According to r²SCAN+rVV10, a neutral Mg atom on Ga's site in clean GaN(10-10) under −3.0% biaxial strain (slab model with a 1.24 nm² lateral cell) has a mean length of the Mg atom's bonds to the host (in the top atomic layer) of 2.00 Å, a mean length of the Mg atom's bonds to the host (in the second atomic layer) of 2.02 Å, a mean length of the Mg atom's bonds to the host (in the third atomic layer) of 2.02 Å, a mean length of the Mg atom's bonds to the host (in the fourth atomic layer) of 2.01 Å and a mean length of the Mg atom's bonds to the host (in the sixth atomic layer) of 2.00 Å.